{"compound": "a-GaZnO (Ga:Zn = 2:1)", "system": "O atom (bonded to 3 Ga at 1.84 to 1.97 Å), defect-free, quenched sample 4", "method": "LAK on r2SCAN geometries", "remark": "such values missed their lab check; a learned potential made the glass", "nuclear quadrupole coupling constant C_Q of ¹⁷O [MHz]": 4.34}
{"compound": "amorphous In-Ga-Zn-O (In:Ga:Zn = 1:1:2)", "system": "O atom (bonded to 1 In, 1 Ga and 2 Zn; 3.09 Å from the defect) at interstitial H (charge +1; as a hydroxyl; nearest metals Ga at 2.4 Å, Zn at 2.5 Å, Ga at 2.7 Å, Zn at 2.8 Å and In at 2.9 Å)", "method": "HSE06 on r2SCAN geometries", "remark": "such values missed their lab check; a learned potential made the glass", "nuclear quadrupole coupling constant C_Q of ¹⁷O [MHz]": 3.05}
{"compound": "amorphous In-Ga oxide (In:Ga = 1:2)", "system": "O atom (bonded to 1 In and 2 Ga; 3.05 Å from the defect) at an O vacancy holding one H (charge +1; as H on metal; the missing O was bonded to 2 In and 1 Ga; nearest metals Ga at 1.9 Å, In at 2.7 Å, Ga at 3.0 Å, Ga at 3.2 Å and In at 3.2 Å)", "method": "LAK on r2SCAN geometries", "remark": "such values missed their lab check; a learned potential made the glass", "nuclear quadrupole coupling constant C_Q of ¹⁷O [MHz]": 3.73}
{"compound": "amorphous In-Ga-Zn-O (In:Ga:Zn = 1:4:1)", "system": "O atom (bonded to 3 Ga; 3.59 Å from the defect) at an O vacancy holding one H (charge +1; as H on metal; the missing O was bonded to 1 In, 1 Ga and 1 Zn; nearest metals Ga at 2.1 Å, Zn at 2.1 Å, In at 2.7 Å, Ga at 2.7 Å and Zn at 3.1 Å)", "method": "LAK on r2SCAN geometries", "remark": "such values missed their lab check; a learned potential made the glass", "nuclear quadrupole coupling constant C_Q of ¹⁷O [MHz]": 4.27}
{"compound": "a-InGaO (In:Ga = 1:5)", "system": "O atom (bonded to 3 Ga at 1.91 to 1.94 Å), defect-free, quenched sample 8", "method": "LAK on r2SCAN geometries", "remark": "such values missed their lab check; a learned potential made the glass", "nuclear quadrupole coupling constant C_Q of ¹⁷O [MHz]": 3.90}
{"compound": "amorphous In-Ga-Zn-O (In:Ga:Zn = 3:2:1)", "system": "O atom (bonded to 2 In and 1 Ga; 2.63 Å from the defect) at an O vacancy (charge +2; the missing O was bonded to 4 In; nearest metals In at 2.3 Å, In at 2.4 Å, In at 2.6 Å, In at 2.7 Å and Ga at 3.3 Å)", "method": "LAK on r2SCAN geometries", "remark": "such values missed their lab check; a learned potential made the glass; the structure isn't a minimum in HSE06", "nuclear quadrupole coupling constant C_Q of ¹⁷O [MHz]": 5.06}
{"compound": "a-GaZnO (Ga:Zn = 1:5)", "system": "O atom (bonded to 2 Ga and 2 Zn at 1.85 to 2.35 Å), defect-free, quenched sample 4", "method": "LAK on r2SCAN geometries", "remark": "such values missed their lab check; a learned potential made the glass; the sign means little, as η is near 1", "nuclear quadrupole coupling constant C_Q of ¹⁷O [MHz]": -3.88}
{"compound": "amorphous form of In2O3", "system": "O atom (bonded to 3 In at 2.02 to 2.15 Å), defect-free, quenched sample 6", "method": "LAK on r2SCAN geometries", "remark": "such values missed their lab check; a learned potential made the glass", "nuclear quadrupole coupling constant C_Q of ¹⁷O [MHz]": 3.99}
{"compound": "a-GaZnO (Ga:Zn = 5:1)", "system": "O atom (bonded to 3 Ga; 3.43 Å from the defect) at interstitial H (charge -1; as a hydroxyl; nearest metals Ga at 2.4 Å, Zn at 2.5 Å, Zn at 2.5 Å, Ga at 2.6 Å and Ga at 2.7 Å)", "method": "LAK on r2SCAN geometries", "remark": "such values missed their lab check; a learned potential made the glass; metals trap two of the electrons; includes a lasting rearrangement of the glass", "nuclear quadrupole coupling constant C_Q of ¹⁷O [MHz]": 4.54}
{"compound": "amorphous form of Ga2O3", "system": "O atom (bonded to 3 Ga; 3.68 Å from the defect) at interstitial H (charge +1; as a hydroxyl; nearest metals Ga at 2.3 Å, Ga at 2.4 Å, Ga at 2.4 Å, Ga at 2.5 Å and Ga at 2.9 Å)", "method": "LAK on r2SCAN geometries", "remark": "such values missed their lab check; a learned potential made the glass", "nuclear quadrupole coupling constant C_Q of ¹⁷O [MHz]": 4.90}
{"compound": "amorphous In-Ga-Zn-O (In:Ga:Zn = 5:1:3)", "system": "O atom (bonded to 2 In and 1 Ga; 3.21 Å from the defect) at an O vacancy (charge 0; the missing O was bonded to 2 In, 1 Ga and 1 Zn; nearest metals In at 1.7 Å, In at 1.9 Å, Zn at 2.6 Å, Ga at 3.2 Å and Ga at 3.3 Å)", "method": "LAK on r2SCAN geometries", "remark": "such values missed their lab check; a learned potential made the glass", "nuclear quadrupole coupling constant C_Q of ¹⁷O [MHz]": -2.98}
{"compound": "a-InGaO (In:Ga = 2:1)", "system": "O atom (bonded to 4 In at 2.17 to 2.22 Å), defect-free, quenched sample 5", "method": "LAK on r2SCAN geometries", "remark": "such values missed their lab check; a learned potential made the glass; the sign means little, as η is near 1", "nuclear quadrupole coupling constant C_Q of ¹⁷O [MHz]": 1.12}
{"compound": "amorphous In-Zn oxide (In:Zn = 5:1)", "system": "O atom (bonded to 1 In and 3 Zn; 3.11 Å from the defect) at an O vacancy (charge 0; the missing O was bonded to 2 In and 1 Zn; nearest metals In at 1.2 Å, In at 2.1 Å, Zn at 2.2 Å, Zn at 3.1 Å and In at 3.4 Å)", "method": "HSE06 on r2SCAN geometries", "remark": "such values missed their lab check; a learned potential made the glass", "nuclear quadrupole coupling constant C_Q of ¹⁷O [MHz]": -3.66}
{"compound": "a-InZnO (In:Zn = 1:5)", "system": "O atom (bonded to 1 In and 2 Zn at 1.89 to 2.07 Å), defect-free, quenched sample 4", "method": "r2SCAN with semicore states", "remark": "such values missed their lab check; a learned potential made the glass; the sign means little, as η is near 1", "nuclear quadrupole coupling constant C_Q of ¹⁷O [MHz]": 3.29}
{"compound": "amorphous In-Ga-Zn-O (In:Ga:Zn = 1:3:2)", "system": "O atom (bonded to 2 In and 1 Ga; 3.19 Å from the defect) at an O vacancy (charge +2; the missing O was bonded to 2 In, 1 Ga and 1 Zn; nearest metals Zn at 2.2 Å, In at 2.3 Å, In at 2.3 Å, Ga at 2.9 Å and Ga at 3.2 Å)", "method": "DFT (r2SCAN)", "remark": "such values missed their lab check; a learned potential made the glass", "nuclear quadrupole coupling constant C_Q of ¹⁷O [MHz]": 4.30, "asymmetry parameter η of the electric field gradient tensor": 0.29}
{"compound": "amorphous In-Ga-Zn-O (In:Ga:Zn = 5:1:6)", "system": "O atom (bonded to 2 In and 1 Zn; 3.39 Å from the defect) at two interstitial H from a split H2 (charge 0; as one H on metal and a hydroxyl; the metals nearest to either H are Zn at 1.7 Å, Zn at 1.8 Å, In at 2.7 Å, Zn at 2.7 Å and Zn at 2.7 Å)", "method": "LAK on r2SCAN geometries", "remark": "such values missed their lab check; a learned potential made the glass", "nuclear quadrupole coupling constant C_Q of ¹⁷O [MHz]": 5.07}
{"compound": "a-InZnO (In:Zn = 2:1)", "system": "O atom (bonded to 3 In and 1 Zn; 3.70 Å from the defect) at an O vacancy (charge +2; the missing O was bonded to 3 In and 1 Zn; nearest metals In at 2.0 Å, Zn at 2.4 Å, In at 2.5 Å, In at 2.6 Å and Zn at 3.2 Å)", "method": "LAK on r2SCAN geometries", "remark": "such values missed their lab check; a learned potential made the glass; the sign means little, as η is near 1", "nuclear quadrupole coupling constant C_Q of ¹⁷O [MHz]": -1.75}
{"compound": "a-InGaO (In:Ga = 3:1)", "system": "O atom (bonded to 3 In and 1 Ga; 3.48 Å from the defect) at an O vacancy (charge 0; the missing O was bonded to 3 In; nearest metals In at 1.6 Å, In at 1.8 Å, In at 2.3 Å, Ga at 3.6 Å and In at 3.8 Å)", "method": "HSE06 on r2SCAN geometries", "remark": "such values missed their lab check; a learned potential made the glass", "nuclear quadrupole coupling constant C_Q of ¹⁷O [MHz]": 2.86}
{"compound": "amorphous In-Ga-Zn-O (In:Ga:Zn = 2:3:1)", "system": "O atom (bonded to 1 In, 2 Ga and 1 Zn; to 1 In and 3 Ga without the defect; 2.59 Å from the defect) at an O vacancy with one H 3.9 Å away (charge -1; as H on metal; the missing O was bonded to 1 In, 2 Ga and 1 Zn; the metals nearest to the vacant site are Zn at 1.5 Å, Ga at 1.8 Å, Ga at 2.1 Å, Zn at 2.6 Å and In at 3.6 Å)", "method": "LAK on r2SCAN geometries", "remark": "such values missed their lab check; a learned potential made the glass; metals trap two of the electrons, and in HSE06 such forms are almost never as stable as charge +1; the sign means little, as η is near 1", "nuclear quadrupole coupling constant C_Q of ¹⁷O [MHz]": 4.03}
{"compound": "amorphous In-Zn oxide (In:Zn = 1:1)", "system": "O atom (bonded to 3 In and 1 Zn; 3.59 Å from the defect) at an O vacancy (charge 0; the missing O was bonded to 3 In and 1 Zn; nearest metals Zn at 1.6 Å, In at 2.0 Å, In at 2.0 Å, In at 2.9 Å and In at 3.1 Å)", "method": "LAK on r2SCAN geometries", "remark": "such values missed their lab check; a learned potential made the glass", "nuclear quadrupole coupling constant C_Q of ¹⁷O [MHz]": 3.32}
{"compound": "amorphous In-Ga-Zn-O (In:Ga:Zn = 2:1:3)", "system": "O atom (bonded to 1 In and 2 Ga; 3.40 Å from the defect) at an O vacancy (charge 0; the missing O was bonded to 3 In; nearest metals In at 1.9 Å, In at 2.0 Å, In at 2.6 Å, Ga at 2.7 Å and Ga at 3.2 Å)", "method": "DFT (r2SCAN)", "remark": "such values missed their lab check; a learned potential made the glass", "nuclear quadrupole coupling constant C_Q of ¹⁷O [MHz]": 3.95, "asymmetry parameter η of the electric field gradient tensor": 0.28}
{"compound": "amorphous In-Ga-Zn-O (In:Ga:Zn = 4:1:1)", "system": "O atom (neighbours In at 2.03 Å (which has 4 O), Zn at 2.07 Å (5 O), In at 2.08 Å (5 O); 2.81 Å from the defect) at an O vacancy (charge 0; the missing O was bonded to 4 In; nearest metals In at 2.0 Å, In at 2.1 Å, In at 2.5 Å, In at 2.7 Å and Ga at 3.4 Å)", "method": "HSE06 on r2SCAN geometries", "remark": "such values missed their lab check; a learned potential made the glass", "nuclear quadrupole coupling constant C_Q of ¹⁷O [MHz]": 6.22, "asymmetry parameter η of the electric field gradient tensor": 0.50}
{"compound": "a-InZnO (In:Zn = 1:3)", "system": "O atom (bonded to 2 In and 2 Zn; 2.61 Å from the defect) at an O vacancy holding one H (charge -1; as H on metal; the missing O was bonded to 2 In and 1 Zn; nearest metals Zn at 1.9 Å, In at 2.1 Å, In at 2.2 Å, Zn at 2.6 Å and Zn at 2.9 Å)", "method": "LAK on r2SCAN geometries", "remark": "such values missed their lab check; a learned potential made the glass; it may ionize in a larger cell; metals trap two of the electrons, and in HSE06 such forms are almost never as stable as charge +1", "nuclear quadrupole coupling constant C_Q of ¹⁷O [MHz]": -1.61}
{"compound": "amorphous In-Ga-Zn-O (In:Ga:Zn = 2:1:1)", "system": "O atom (bonded to 1 In, 1 Ga and 2 Zn; 2.40 Å from the defect) at an O vacancy holding one H (charge -1; as H on metal; the missing O was bonded to 1 In, 1 Ga and 1 Zn; nearest metals Ga at 1.5 Å, In at 1.9 Å, Zn at 2.4 Å, Ga at 3.4 Å and Ga at 3.6 Å)", "method": "LAK on r2SCAN geometries", "remark": "such values missed their lab check; a learned potential made the glass; it may ionize in a larger cell; metals trap two of the electrons, and in HSE06 such forms are almost never as stable as charge +1", "nuclear quadrupole coupling constant C_Q of ¹⁷O [MHz]": 3.57}
{"compound": "a-GaZnO (Ga:Zn = 1:1)", "system": "O atom (bonded to 2 Ga and 1 Zn; 3.16 Å from the defect) at interstitial H (charge -1; as a hydroxyl; nearest metals Zn at 2.4 Å, Zn at 2.5 Å, Ga at 2.6 Å, Zn at 2.7 Å and Ga at 2.9 Å)", "method": "DFT (r2SCAN)", "remark": "such values missed their lab check; a learned potential made the glass; metals trap two of the electrons; the sign means little, as η is near 1", "nuclear quadrupole coupling constant C_Q of ¹⁷O [MHz]": -5.56, "asymmetry parameter η of the electric field gradient tensor": 0.91}
{"compound": "amorphous In-Ga-Zn-O (In:Ga:Zn = 3:1:1)", "system": "O atom (bonded to 3 In; 2.91 Å from the defect) at an O vacancy (charge 0; the missing O was bonded to 4 In; nearest metals In at 1.9 Å, In at 2.3 Å, In at 2.6 Å, In at 2.6 Å and In at 2.8 Å)", "method": "DFT (r2SCAN)", "remark": "such values missed their lab check; a learned potential made the glass; it may ionize in a larger cell", "nuclear quadrupole coupling constant C_Q of ¹⁷O [MHz]": 6.23, "asymmetry parameter η of the electric field gradient tensor": 0.39}
{"compound": "amorphous Ga-Zn oxide (Ga:Zn = 1:2)", "system": "O atom (bonded to 1 Ga and 2 Zn at 1.82 to 1.96 Å) (the higher in coupling of 2 such), defect-free, quenched sample 5", "method": "LAK on r2SCAN geometries", "remark": "such values missed their lab check; a learned potential made the glass", "nuclear quadrupole coupling constant C_Q of ¹⁷O [MHz]": 4.65}
{"compound": "amorphous InGaZnO4 of low density (5.24 g/cm³)", "system": "O atom (bonded to 2 Ga and 1 Zn; 3.08 Å from the defect) at interstitial H (charge +1; as a hydroxyl; nearest metals Zn at 2.5 Å, Zn at 2.6 Å, Ga at 3.3 Å, Zn at 3.4 Å and In at 3.4 Å)", "method": "LAK on r2SCAN geometries", "remark": "such values missed their lab check; a learned potential made the glass; includes a lasting rearrangement of the glass", "nuclear quadrupole coupling constant C_Q of ¹⁷O [MHz]": 5.28}